{"compound": "Sc2CuIn", "space_group": "P4/mmm", "system": "at 1 GPa", "method": "hybrid DFT (HSE06)", "density of states within about 0.2 eV of the Fermi level [states/eV per atom]": 0.468, "mean Fermi velocity [10⁵ m/s]": 4.942}
{"compound": "barium zirconium lead oxide (Ba4Zr3PbO12)", "space_group": "Im-3m", "system": "+0.8% strain applied along the [111] axis", "method": "r²SCAN+rVV10", "energy relative to the unstrained cell [meV/atom]": 0.640, "uniaxial stress, positive in tension [GPa]": 1.716}
{"compound": "Al3N2P", "space_group": "P31m", "method": "DFT (PBEsol)", "volume [Å³/atom]": 13.3}
{"compound": "TaAuCuZn", "space_group": "F-43m", "method": "DFT (PBEsol)", "lowest optical phonon at the zone centre (negative if imaginary) [cm⁻¹]": 122.4}
{"compound": "LuMgTi4Co6 intermetallic", "space_group": "I4/mmm", "method": "PET-OMat-S (machine-learned potential)", "shear modulus (Hill average) [GPa]": 56.74, "Young's modulus (Hill average) [GPa]": 148.7, "elastic constant C11 [GPa]": 211.2, "elastic constant C12 [GPa]": 88.14, "elastic constant C13 [GPa]": 95.60, "elastic constant C33 [GPa]": 195.0}
{"compound": "RbZnBi intermetallic", "space_group": "P-6m2", "method": "PET-OMat-S (machine-learned potential)", "volume [Å³/atom]": 38.3}
{"compound": "ZnAgPO4", "space_group": "I-4", "method": "revM06", "theoretical smallest direct gap [eV]": 6.370}
{"compound": "magnesium lead tin telluride (MgPb2Sn2Te5)", "space_group": "Imm2", "method": "DFT (PBEsol)", "theoretical smallest direct gap [eV]": 0.493}
{"compound": "CaAlNi4 intermetallic", "space_group": "F-43m", "system": "keeping the CaMgNi4 lattice", "method": "HSEsol", "theoretical band gap [eV]": 0.00}
{"compound": "palladium germanide (PdGe)", "space_group": "P213", "method": "HSE12s", "remark": "without LO-TO splitting", "highest zone-center phonon [cm-1]": 173}
{"compound": "C2MgN2S2", "space_group": "P21/c", "system": "keeping the C2HgN2S2 lattice", "method": "r²SCAN+D3(BJ)", "mean distance to the nearest neighbour [Å]": 1.441, "mean distance from the Mg site to its 2 nearest neighbours [Å]": 2.111}
{"compound": "rhombohedral NbLiO3", "space_group": "R3c", "system": "(0001) in-plane biaxial strain of +1%", "method": "DFT (r2SCAN)", "energy relative to the unstrained cell [meV/atom]": 1.477, "mean in-plane stress, positive in tension [GPa]": 2.197}
{"compound": "CaHfSb2", "space_group": "R3m", "method": "AM05", "elastic constant C13 [GPa]": 49.45, "elastic constant C33 [GPa]": 96.27, "elastic constant C44 [GPa]": 39.07, "Poisson's ratio (Hill average)": 0.304, "longitudinal speed of sound in a polycrystal [km/s]": 3.719, "transverse speed of sound in a polycrystal [km/s]": 1.971}
{"compound": "BeCdSe2", "space_group": "Cm", "system": "at 1 GPa", "method": "hybrid DFT (HSE06)", "theoretical band gap [eV]": 2.51}
{"compound": "wurtzite AlN", "space_group": "P63mc", "system": "+1% uniaxial strain along [0001]", "method": "DFT (PBEsol)", "lowest optical phonon at the zone centre (negative if imaginary) [cm⁻¹]": 232.4, "mean lattice thermal conductivity at 300 K [W/(m K)]": 293.5, "lattice thermal conductivity across the c axis at 300 K [W/(m K)]": 305.6, "lattice thermal conductivity along the c axis at 300 K [W/(m K)]": 269.3, "mean lattice thermal conductivity at 300 K with a single isotope of each element [W/(m K)]": 293.8, "experimental value": "unstrained AlN (P63mc): thermal conductivity 260 W/(m K) (ceramic, >99.8% purity); unstrained AlN (wurtzite, P63mc): thermal conductivity 2.85 W/(cm K) (300 K, highest measured value), thermal conductivity 2.5 W/(cm K) (single crystal, 300 K)"}
{"compound": "BaCa2O3", "space_group": "Immm", "method": "DFT (PBEsol)", "remark": "without LO-TO splitting", "highest zone-center phonon [cm-1]": 478}